Calculated properties

compound  symmetry  system  method  remark  result
Ca3Ag2Zn  P4/mmm  (101) surface, 10.3 Å film  r2SCAN+SOC  -  work function 3.14 eV
tetragonal MgMn₂Rh₃  P4/mmm, #123  -  r2SCAN  -  calculated band gap 0.00 eV
hexagonal Ti₄SiC₂Sb  P-6m2, #187  point defect Ti_Sb⁰, 32-atom supercell, referenced to the pure elements  rev-vdW-DF2  doubtful: it includes the strain energy of another functional's geometry  formation energy 0.44 eV
monoclinic Co₅NiAgCu  P2, #3  point defect V_Ni⁰, 32-atom supercell, referenced to the pure elements  r2SCAN+rVV10  doubtful: it includes the strain energy of another functional's geometry  formation energy 1.27 eV
Pd4Cu3Sn2  C2/m  neutral Sn vacancy, 36-atom cell, from the pure elements  SevenNet-0 (machine-learned potential)  -  formation energy 2.03 eV
trigonal TaW₂N₃  P3m1, #156  point defect O_N (site 3 of 6), substituted fraction x = 1/24  PBEsol  -  lattice constant a 2.958 Å; lattice constant c 18.92 Å; mean distance from the doped site to its 4 nearest neighbours 2.119 Å; change in volume per atom -0.127 %
trigonal Ti₂TaRu₆Al₃  P-3m1, #164  -  r2SCAN  -  formation energy -0.84 eV per atom
rhombohedral ordered AlAs₀.₄Sb₀.₆  R3m, #160  (11-20) slab, 8.4 Å slab  PET-OMAD-S (machine-learned potential)  -  surface energy 0.60 J/m²